Simulation summary

Q: What does GAM give for the NiPd₅(101̄0) surface in R32, no. 155 (6.7-Å-thick slab) (remark: doubtful: it includes the strain energy of another functional's geometry)?
A: The γ_surf is 1.36 J m-2.

Q: What does r²SCAN+rVV10 give for the CaGe₂LaNi₄(112̄0) surface in P6̄m2, no. 187 (8.1-Å-thick slab) (remark: doubtful: it includes the strain energy of another functional's geometry)?
A: The γ_surf is 1.59 J m-2.

Q: What does HSEsol give for the GaMgPd(101̄0) surface in P6̄2m, no. 189 (8.5-Å-thick slab) (remark: doubtful: it includes the strain energy of another functional's geometry)?
A: The γ_surf is 1.21 J m-2.

Q: What does SevenNet-l3i5 (machine-learned potential) give for the Ag₂GeS₂Te(010) surface in Imm2, no. 44 (11.9-Å-thick slab)?
A: The γ_surf is 0.19 J m-2.